{"compound": "CuHfN₂", "space_group": "I4₁/amd, No. 141", "method": "r2SCAN+rVV10", "density of states N(E) averaged over approximately E_F ± 0.2 eV [states/eV per atom]": 0.316}
{"compound": "ZrHfAg", "space_group": "P4/nmm, No. 129", "system": "in the ZrTaAg lattice", "method": "WC", "density of states N(E) averaged over approximately E_F ± 0.2 eV [states/eV per atom]": 1.239}
{"compound": "Mg₆Ir₂Cu", "space_group": "P3̄m1, No. 164", "method": "SCAN", "density of states N(E) averaged over approximately E_F ± 0.2 eV [states/eV per atom]": 0.399}
{"compound": "Heusler Rh₂CuSn", "method": "HSE06 hybrid DFT", "density of states N(E) averaged over approximately E_F ± 0.2 eV [states/eV per atom]": 0.261}
{"compound": "Hf₂Zr₃N₄", "space_group": "P3̄m1, No. 164", "method": "vdW-DF-cx", "density of states N(E) averaged over approximately E_F ± 0.2 eV [states/eV per atom]": 0.503}
{"compound": "In3AlSb2As2", "space_group": "R3m", "system": "+1.2% biaxial strain in the (0001) plane", "method": "r2SCAN meta-GGA", "density of states N(E) averaged over approximately E_F ± 0.2 eV [states/eV per atom]": 0.028, "strain energy E_s [meV/atom]": 2.844, "⟨σ_∥⟩ (tension positive) [GPa]": 1.231}
{"compound": "Ca2RhN2", "space_group": "I4/mmm", "method": "DFT-LDA", "density of states N(E) averaged over approximately E_F ± 0.2 eV [states/eV per atom]": 0.672}
{"compound": "WNi₂", "space_group": "Immm, No. 71", "system": "biaxially strained by -1% in the (001) plane", "method": "WC", "density of states N(E) averaged over approximately E_F ± 0.2 eV [states/eV per atom]": 0.597, "Fermi-surface average of v_F [10⁵ m/s]": 4.124}
{"compound": "alpha-ThSi2-type LaSi₂", "method": "r2SCAN+rVV10", "density of states N(E) averaged over approximately E_F ± 0.2 eV [states/eV per atom]": 0.428}
{"compound": "Ti₃VCN₃", "space_group": "Pmm2, No. 25", "method": "TM", "density of states N(E) averaged over approximately E_F ± 0.2 eV [states/eV per atom]": 0.437}
{"compound": "ScRuGa", "space_group": "Cmcm, No. 63", "method": "DFT-LDA", "density of states N(E) averaged over approximately E_F ± 0.2 eV [states/eV per atom]": 0.368}
{"compound": "BaMgAu₂", "space_group": "R3̄m, No. 166", "method": "HSE06 hybrid DFT", "density of states N(E) averaged over approximately E_F ± 0.2 eV [states/eV per atom]": 0.429, "Fermi-surface average of v_F [10⁵ m/s]": 7.144}
{"compound": "rock-salt ScS", "space_group": "Fm-3m", "method": "rev-vdW-DF2", "density of states N(E) averaged over approximately E_F ± 0.2 eV [states/eV per atom]": 0.516, "Fermi-surface average of v_F [10⁵ m/s]": 7.428}
{"compound": "AlPt5P", "space_group": "P4/mmm", "method": "r2SCAN meta-GGA", "density of states N(E) averaged over approximately E_F ± 0.2 eV [states/eV per atom]": 0.136}
{"compound": "NbW", "space_group": "Cmmm, No. 65", "method": "vdW-DF3-opt2", "density of states N(E) averaged over approximately E_F ± 0.2 eV [states/eV per atom]": 0.609, "Fermi-surface average of v_F [10⁵ m/s]": 7.701, "direction-averaged Drude plasma frequency [eV]": 8.130, "ρ_0λ averaged over transport directions [10⁻¹⁶ Ω m²]": 6.732}
{"compound": "La₃YO", "space_group": "Pm3̄m, No. 221", "method": "DFT-LDA", "remark": "doubtful", "density of states N(E) averaged over approximately E_F ± 0.2 eV [states/eV per atom]": 0.765}
{"compound": "Nb3C2", "space_group": "P-3m1", "method": "rev-vdW-DF2", "density of states N(E) averaged over approximately E_F ± 0.2 eV [states/eV per atom]": 0.571}
{"compound": "Hg₄LaCd", "space_group": "P4/mmm, No. 123", "method": "r2SCAN meta-GGA", "density of states N(E) averaged over approximately E_F ± 0.2 eV [states/eV per atom]": 0.592}
{"compound": "rock salt TiN", "space_group": "Fm3̄m, No. 225", "system": "[001]–[110] shear strain: +3.6%", "method": "DFT (PBEsol)", "density of states N(E) averaged over approximately E_F ± 0.2 eV [states/eV per atom]": 0.400, "Fermi-surface average of v_F [10⁵ m/s]": 7.267, "direction-averaged Drude plasma frequency [eV]": 7.910, "ρ_0λ averaged over transport directions [10⁻¹⁶ Ω m²]": 5.926, "strain energy E_s [meV/atom]": 6.632, "shearing stress (τ) [GPa]": 6.166, "experiment": "unstrained TiN (Fm-3m): plasma energy 7 eV"}
{"compound": "Nb2GaAl3", "space_group": "R-3m", "method": "r2SCAN meta-GGA", "density of states N(E) averaged over approximately E_F ± 0.2 eV [states/eV per atom]": 0.555}
{"compound": "PdSi₂", "space_group": "Fm3̄m, No. 225", "method": "r2SCAN meta-GGA", "density of states N(E) averaged over approximately E_F ± 0.2 eV [states/eV per atom]": 0.286, "Fermi-surface average of v_F [10⁵ m/s]": 8.037}
{"compound": "BaAu₂Sn₂", "space_group": "I4/mmm, No. 139", "method": "MS-PBEl", "density of states N(E) averaged over approximately E_F ± 0.2 eV [states/eV per atom]": 0.442}
{"compound": "MnNi₃Ga₂", "space_group": "P3̄m1, No. 164", "method": "r2SCAN+SOC", "density of states N(E) averaged over approximately E_F ± 0.2 eV [states/eV per atom]": 0.569, "highest spin moment of any atom [Bohr magnetons]": 3.787, "largest single-atom μ_orb (magnitude) [Bohr magnetons]": 0.016}
{"compound": "YbNi₂Si₂", "space_group": "I4/mmm, No. 139", "system": "biaxially strained by +1.5% in the (100) plane", "method": "DFT-LDA", "density of states N(E) averaged over approximately E_F ± 0.2 eV [states/eV per atom]": 0.583, "strain energy E_s [meV/atom]": 4.494, "⟨σ_∥⟩ (tension positive) [GPa]": 3.413}
{"compound": "Cs₂AuCdI", "space_group": "P4/nmm, No. 129", "method": "PBEsol+D3", "density of states N(E) averaged over approximately E_F ± 0.2 eV [states/eV per atom]": 0.287}
{"compound": "LaOs₂Al₂B", "space_group": "P4/mmm, No. 123", "method": "HSE06 hybrid DFT", "density of states N(E) averaged over approximately E_F ± 0.2 eV [states/eV per atom]": 0.270}
{"compound": "WTiSiN", "space_group": "Pmm2, No. 25", "method": "DFT (PBEsol)", "density of states N(E) averaged over approximately E_F ± 0.2 eV [states/eV per atom]": 0.342, "Fermi-surface average of v_F [10⁵ m/s]": 4.263, "Hill shear modulus [GPa]": 107.2, "Young's modulus (Voigt–Reuss–Hill average) [GPa]": 279.2, "direction-averaged Drude plasma frequency [eV]": 3.910, "ρ_0λ averaged over transport directions [10⁻¹⁶ Ω m²]": 15.83}
{"compound": "ordered Hf₀.₅Ti₀.₅Nb₄", "space_group": "Cmmm, No. 65", "system": "biaxially strained by +3% in the (010) plane", "method": "HSE03", "density of states N(E) averaged over approximately E_F ± 0.2 eV [states/eV per atom]": 1.218, "⟨σ_∥⟩ (tension positive) [GPa]": 3.845}
{"compound": "RuPt₃", "space_group": "Cmmm, No. 65", "method": "DFT (PBEsol)", "density of states N(E) averaged over approximately E_F ± 0.2 eV [states/eV per atom]": 1.524, "Fermi-surface average of v_F [10⁵ m/s]": 3.142, "direction-averaged Drude plasma frequency [eV]": 6.547, "ρ_0λ averaged over transport directions [10⁻¹⁶ Ω m²]": 4.817}
{"compound": "TaZr₃CN₃", "space_group": "Pmm2, No. 25", "method": "DFT (PBEsol)", "remark": "doubtful: the k-mesh, or the interpolation on it, may be too coarse", "density of states N(E) averaged over approximately E_F ± 0.2 eV [states/eV per atom]": 0.320}
{"compound": "Ba₂CaLaSb₂", "space_group": "P4̄m2, No. 115", "method": "DFT (PBEsol)", "remark": "doubtful: the average over energy may be far from the value at the Fermi level itself, and can even change the other way", "density of states N(E) averaged over approximately E_F ± 0.2 eV [states/eV per atom]": 1.650}
{"compound": "TiV2CN2", "space_group": "P-3m1", "system": "on the lattice of TiNb2CN2", "method": "DFT-LDA", "density of states N(E) averaged over approximately E_F ± 0.2 eV [states/eV per atom]": 0.797}